Simulation summary

Q: What does r2SCAN+D3(BJ) give for a sheet of indium telluride InTe in R-3m, No. 166 (2 layers thick)?
A: The ionisation energy is 5.27 eV.

Q: What does r2SCAN+D3(BJ) give for a (11-20)-oriented surface of F6GeLiRb in P312, No. 149 (10.4 Å thick film)?
A: The ionisation energy is 7.19 eV.

Task: estimate the PBEsol+D3 result for the (010) surface of ZnSe in Pmmn (18.4 Å film).
Answer: ionisation energy 5.58 eV
Measurements on ZnSe (F-43m) find an ionisation energy of 6.7 eV (approximate value).

Task: estimate the TM result for a (100)-oriented surface of magnesium gold bismuth telluride MgAuBiTe3 in P21/m, No. 11 (8.4 Å thick film).
Answer: ionisation energy 3.91 eV

Task: estimate the TM result for a sheet of BrIn4S5 (closely spaced dopants) (remark: doubtful).
Answer: ionisation energy 5.10 eV

Task: estimate the r2SCAN+D4 result for the (010) surface of AgBi2S3F in P21/m (5.9 Å film).
Answer: ionisation energy 5.26 eV

Task: estimate the SOGGA result for the (101) surface of Cu2ZnCl4 in I-42m (14.2 Å film).
Answer: ionisation energy 5.42 eV

Task: estimate the DFT-LDA result for a (11-20)-oriented surface of BiCsSTe in R3m, No. 160 (10.9 Å thick film).
Answer: ionisation energy 3.99 eV

Task: estimate the HSE06 hybrid DFT result for a sheet of CoITe in P21/m, No. 11 (1 monolayer).
Answer: ionisation energy 5.40 eV

Task: estimate the HSE06 hybrid DFT result for a (11-20)-oriented surface of nickel rhodium fluoride NiRhF6 in P312, No. 149 (9.5 Å thick film).
Answer: ionisation energy 8.98 eV

Task: estimate the r2SCAN meta-GGA result for the (10-10) surface of Cs5CuSb2 in R-3m (9.2 Å film).
Answer: ionisation energy 1.60 eV

Task: estimate the HSE06 hybrid DFT result for a (100)-oriented surface of N2OZr2 in I4/mmm, No. 139 (12.0 Å thick film).
Answer: ionisation energy 5.32 eV

Q: What does HSE06 hybrid DFT give for a (100)-oriented surface of gallium oxide Ga2O3 in Pbcn, No. 60 (14.7 Å thick film)?
A: The ionisation energy is 7.52 eV.

Q: What does r2SCAN meta-GGA give for the (101) surface of Gd2O2Te in I4/mmm (11.2 Å film)?
A: The ionisation energy is 2.84 eV.

Task: estimate the rVV10 result for a sheet of tin zinc selenide SnZnSe2 in P63mc, No. 186 (2 layers thick) (remark: doubtful).
Answer: ionisation energy 6.23 eV

Task: estimate the HISS result for a (110)-oriented surface of Cd2Rb2SSe2 in C2/m, No. 12 (8.1 Å thick film).
Answer: ionisation energy 5.05 eV

Task: estimate the TASK result for the (11-20) surface of NaBeSb in P63/mmc (6.2 Å film).
Answer: ionisation energy 4.58 eV

Q: What does r2SCAN+rVV10 give for the (10-10) surface of K2Mg2Si2O7 in P-31m (13.2 Å film)?
A: The ionisation energy is 4.39 eV.

Task: estimate the HLE17 result for a (11-20)-oriented surface of Al4AsN2P in P3m1, No. 156 (7.0 Å thick film).
Answer: ionisation energy 6.26 eV

Task: estimate the HISS result for a sheet of HfSe3TeZr in C2/m, No. 12 (2 layers thick).
Answer: ionisation energy 5.88 eV

Q: What does DFT-LDA give for a (100)-oriented surface of Ag2CdS4Si in I-42m, No. 121 (5.5 Å thick film)?
A: The ionisation energy is 5.98 eV.

Task: estimate the rVV10 result for a sheet of S7SeSn2Zr2 in Pm, No. 6 (1 monolayer) (remark: doubtful).
Answer: ionisation energy 6.63 eV

Task: estimate the TASK result for a (001)-oriented surface of pyrite-type N2Si (6.7 Å thick film).
Answer: ionisation energy 5.81 eV

Q: What does HISS give for a (10-10)-oriented surface of Pb3S2Se4Sn3 in P-3m1, No. 164 (7.3 Å thick film)?
A: The ionisation energy is 5.42 eV.